Calculated properties

lone In ad-atom directly on TiN(100), with no layer in between by r2SCAN+rVV10 (remark: the program warned about an electronic state) => shortest distance to an N atom at the transition state of the lowest-barrier hop 2.68 Å, vertical distance above the clean surface's outermost atom at the saddle of the minimum-barrier hop 2.26 Å, Bader charge at the saddle point for the most favorable hop 0.06 e, magnitude of the adatom's Hirshfeld spin moment at the transition state of the lowest-barrier hop 0.00 μ_B
lone H ad-atom directly on AlN(10-10), with no layer in between by r2SCAN+rVV10 => adatom–N bond length (shortest) at the most stable site 1.02 Å, height h at the preferred adsorption site, above the top atom of the clean surface 0.99 Å, net Bader charge at the lowest-energy adsorption site 0.35 e, magnitude of the Hirshfeld atomic spin population N↑ − N↓ of the adatom at the minimum-energy site 0.02 μ_B
single Al adatom on θ-TaN(0001), with a full layer of NH in the places of the next N by rev-vdW-DF2 (remark: an idealized termination) => shortest distance to an N atom at the transition state of the lowest-barrier hop 2.14 Å, vertical distance above the clean surface's outermost atom at the saddle of the minimum-barrier hop 0.43 Å, Bader charge at the saddle point for the most favorable hop 1.00 e, magnitude of the adatom's Hirshfeld spin moment at the transition state of the lowest-barrier hop 0.00 μ_B
single nickel adatom on the clean (001) face of tetragonal W2N isostructural with β-Mo2N by rev-vdW-DF2 (remark: the surface is metastable, as it has a lower form) => shortest distance to an N atom at the transition state of the lowest-barrier hop 1.83 Å, vertical distance above the clean surface's outermost atom at the saddle of the minimum-barrier hop 1.49 Å, Bader charge at the saddle point for the most favorable hop -0.08 e, magnitude of the adatom's Hirshfeld spin moment at the transition state of the lowest-barrier hop 0.00 μ_B